Calculated properties

When the reaction Ir(C2H4)2Cp(g) + 5/4 CH3OH(g) → Ir(s) + 9/2 C2H4(g) + 5/4 CO(g) is calculated with CCSD(T) with measured sublimation enthalpies, the ΔrH(298 K) is 1.38 eV.